Zn₂VN₃ (Cmc2₁) | DFT-r2SCAN | κL,c(300 K) from DFT (r2SCAN) + phonon BTE: 28.62 W/m·K
RaAl(BO₃)F₂ (P-62c), temperature: 300, mass of: Ra, mass: 137.3 | Boltzmann equation in r2SCAN, with Ra's mass set to 137.3 | directionally averaged κL at 300 K from the r2SCAN phonon BTE with one element's mass altered: 3.35 W/m·K | lattice thermal conductivity along the most conductive direction at 300 K (BTE, r2SCAN, atomic mass of one element changed): 3.62 W/m·K | κ_lat along the lowest-conductivity axis (T = 300 K, BTE, r²SCAN, mass of one atomic species changed): 2.82 W/m·K | ratio of κph along the most conductive direction to that along the least conductive at 300 K with one element assigned a different mass (Boltzmann transport, r²SCAN meta-GGA): 1.28 | isotopically pure average lattice thermal conductivity at 300 K (r2SCAN, BTE, one element's mass changed): 3.38 W/m·K | mean phonon Γ/ω at 300 K (r2SCAN BTE, atomic mass of one species altered): 2.34 %
CrV₂Te₄ (C2/m) | DFT-r2SCAN | incompressibility: 57 GPa
sulvanite-type Cu₃NbSe₄ | DD-r2SCANH with spin-orbit coupling | lowest direct band-to-band transition energy minus band gap in DD-r2SCANH: 0.50 eV
Tl₂BaO₂ (R-3m) | DFT-r2SCAN | net magnetization: 0.00 μ_B/atom
SrLaMgTaO6 (P21) | DFT-r2SCAN | average volume per atom: 12.7 Å3/atom
LaPtGe (I4₁md) | DFT-r2SCAN | mass density: 9.76 g cm⁻³ | E_hull (compound itself excluded from the hull): -69 meV atom⁻¹ | cohesive energy (E_coh): 5.70 eV atom⁻¹ | DOS at the Fermi level: 0.57 per eV per atom
In2Si2O7 (P21/c), temperature: 300 | Boltzmann equation in the hybrid HSE06 | orientationally averaged κph at T = 300 K from the BTE with HSE06 force constants: 6.21 W/m·K | lattice thermal conductivity along the least conductive direction at 300 K (BTE, HSE06): 5.33 W/m·K | HSE06 Boltzmann-transport lattice thermal conductivity anisotropy (highest/lowest direction) at 300 K: 1.39 | average phonon broadening relative to mode frequency at 300 K from the BTE with the HSE06 hybrid functional: 1.72 % | wave-like tunneling fraction of κL at 300 K from the Boltzmann transport equation with HSE06: 4.61 %
Cr₃SiB₄ (Pmmm), wavelength: 633, thickness: 10 | PBEsol, from the optical spectrum | intraband plasma energy ħω_p: 3.63 eV
Na2CdSnS4 (I-4) | Boltzmann equation in the hybrid HSE06 | wave-like tunneling fraction of κL at 300 K from the Boltzmann transport equation with HSE06: 5.52 % | HSE06 Boltzmann-transport lattice thermal conductivity anisotropy (highest/lowest direction) at 300 K: 1.06 | lattice thermal conductivity along the least conductive direction at 300 K (BTE, HSE06): 2.37 W/m·K | average phonon broadening relative to mode frequency at 300 K from the BTE with the HSE06 hybrid functional: 3.08 % | average lattice thermal conductivity at 300 K (HSE06): 2.42 W/m·K
Zr₃SnC (Cmcm) | DFT-r2SCAN | net magnetization: 0.00 μ_B/atom
Hf3Rh (Cmcm) | DFT-r2SCAN | heat of formation: -0.44 eV atom⁻¹
Na2SiS3 (Cmc21) | DFT-HSE06 | computed lowest direct bandgap: 4.29 eV
CdIn₂GeAs₄ (I-4) | r2SCAN+rVV10 | mass density: 5.59 g cm⁻³ | E_hull (compound itself excluded from the hull): 20 meV atom⁻¹ | cohesive energy (E_coh): 3.09 eV atom⁻¹ | DOS at the Fermi level: 0.00 per eV per atom
BeGeAs2 (I-42d) | DFT-r2SCAN | e-ph coupling parameter for 0.1 doped holes per atom using the r²SCAN functional: 0.39 | ω_log (r2SCAN, 0.1 holes/atom): 25.0 meV | anisotropic Tc at a doping of 0.1 holes per atom (r2SCAN): 0.8 K | superconducting critical temperature Tc at a hole concentration of 0.1 per atom in r2SCAN: 0.9 K
Ca₃In₂Ge₃O₁₂ garnet | r2SCANh | heat of formation: -2.43 eV atom⁻¹